First-principles data

Calculations on hexagonal silicon nitride (space group P63/m) (β-Si3N4 structure, uniaxial compression along [10-10], all other stress components relaxed) with DFT-r2SCAN yield a true compressive stress (at 12% compressive strain) of 31.5 GPa, a true compressive stress (at 13% compressive strain) of 31.0 GPa and a true compressive stress (at 14% compressive strain) of 26.7 GPa.